Formula	Symmetry	System	Theory	Remark	Result
2H-MoSe$_2$	-	point defect $\mathrm{Mn_{Mo}}$	r²SCAN+rVV10	this charge state isn't settled	net atomic charge of Mn from Bader analysis, defect charge state +1 0.78 e; net atomic charge of Mn from Bader analysis, defect charge state 0 0.94 e; net atomic charge of Mn from Bader analysis, defect charge state -1 0.96 e; net atomic charge of Mn from Bader analysis, defect charge state -2 0.99 e
MnCl$_2$ (10$\bar{1}$4) surface	-	top Mn atom (originally bonded to 5 Cl) carrying 1 Br (the surface has 1 Cl fewer), A = 1.58 nm² per surface cell	r²SCAN+rVV10	-	atomic charge of Mn from Bader analysis 1.39 e; Mn atom outward displacement 0.02 angstrom; shortest bond length between the Mn atom and the surface 2.40 angstrom; number of bonds still linking the Mn atom to the surface 4
ordered Ga$_{0.125}$Al$_{0.875}$N	Cm	point defect $\mathrm{Mn_{Al}}$, chemically ordered alloy, 4b site, 4 N neighbors, mean bond length 1.89 Å	r2SCAN	-	net atomic charge of Mn from Bader analysis, defect charge state +2 1.69 e; net atomic charge of Mn from Bader analysis, defect charge state +1 1.63 e; net atomic charge of Mn from Bader analysis, defect charge state 0 1.51 e; net atomic charge of Mn from Bader analysis, defect charge state -1 1.28 e